DFT results

amorphous indium gallium zinc oxide with an atomic ratio of In:Ga:Zn = 4:2:3, Ga atom (bonded to 4 O; 2.77 Å from the defect) at an O vacancy holding two H (charge +2; as one H on metal and a hydroxyl; the missing O was bonded to 3 In; nearest metals In at 2.0 Å, In at 2.2 Å, In at 2.2 Å, Ga at 3.0 Å and Zn at 3.1 Å)
functional: r2SCAN meta-GGA
remark: such values missed their lab check; a learned potential made the glass
⁷¹Ga quadrupole coupling constant (C_Q): 12.7 MHz
electric-field-gradient (EFG) asymmetry η: 0.69